Computed values

Sr2GaGeN (P2_1/m), silicon-on-gallium substitution (Si_{Ga}), in the growth regime where the defect forms most readily by r2SCAN with HSE06 band edges -> formation energy in the +1 charge state with the Fermi level at the valence band maximum 1.17 eV, formation energy in the 0 charge state with the Fermi level at the valence band maximum 1.65 eV
anti-CdCl2-type Cs2O, oxygen-site vacancy (V_{O}), in the growth regime where the defect forms most readily by r2SCAN+rVV10 with HSE06 band edges (remark: further charges may be stable) -> formation energy in the +2 charge state with the Fermi level at the valence band maximum -2.55 eV, formation energy in the +1 charge state with the Fermi level at the valence band maximum -1.35 eV
RuAsTe (P2_1/c), nitrogen-on-tellurium substitution (N_{Te}), in the growth regime where the defect forms most readily by r2SCAN with HSE06 band edges -> formation energy in the +3 charge state with the Fermi level at the valence band maximum 2.64 eV, formation energy in the +2 charge state with the Fermi level at the valence band maximum 3.23 eV, formation energy in the +1 charge state with the Fermi level at the valence band maximum 3.89 eV, formation energy in the 0 charge state with the Fermi level at the valence band maximum 4.96 eV, formation energy in the -1 charge state with the Fermi level at the valence band maximum 5.75 eV
clinoenstatite (MgSiO3), hydrogen interstitial (H_{i}), in the growth regime where the defect forms most readily by r2SCAN with HSE06 band edges -> formation energy in the +1 charge state with the Fermi level at the valence band maximum -2.16 eV, formation energy in the -1 charge state with the Fermi level at the valence band maximum 7.06 eV
CuAu-ordered In0.5Al0.5As, arsenic-site vacancy (V_{As}), in the growth regime where the defect forms most readily by r2SCAN+rVV10 with HSE06 band edges (remark: further charges may be stable) -> formation energy in the -3 charge state with the Fermi level at the valence band maximum 7.19 eV
SrCaTeSe (R3m), Li on Ca's site, in the growth that favours it most by r2SCAN+rVV10 with HSE06 band edges (remark: further charges may be stable) -> formation energy in the 0 charge state with the Fermi level at the valence band maximum 1.00 eV, formation energy in the -1 charge state with the Fermi level at the valence band maximum 1.32 eV
3R-WS2, antisite sulfur on the tungsten sublattice (S_{W}), in the growth regime where the defect forms most readily by r2SCAN+rVV10 with HSE06 band edges -> formation energy in the +1 charge state with the Fermi level at the valence band maximum 3.52 eV, formation energy in the 0 charge state with the Fermi level at the valence band maximum 3.28 eV, formation energy in the -1 charge state with the Fermi level at the valence band maximum 4.03 eV, formation energy in the -2 charge state with the Fermi level at the valence band maximum 5.33 eV, formation energy in the -3 charge state with the Fermi level at the valence band maximum 7.61 eV
SnPO3F (P21/c), Li on Sn's site, in the growth that favours it most by r2SCAN+rVV10 with HSE06 band edges (remark: further charges may be stable) -> formation energy in the 0 charge state with the Fermi level at the valence band maximum 1.67 eV, formation energy in the -1 charge state with the Fermi level at the valence band maximum 2.96 eV